DFT results

Li<sub>3</sub>VS<sub>3</sub>Te (space group R3m) was studied in HSE, where its computed band gap equals 2.5 eV.
Within GGA-PBEsol, NbNi4Pd2Zn (space group P-4m2) is found to have a volume of 12 Å³/atom.
Within LAK, NaBaCdBi (space group F-43m) is found to have a computed smallest direct gap of 0.557 eV.
ordered PbS<sub>0.25</sub>Se<sub>0.5</sub>Te<sub>0.25</sub> (space group R3m) was studied in PET-MAD-S 1.6 (machine-learned potential), where its bulk modulus equals 47 GPa.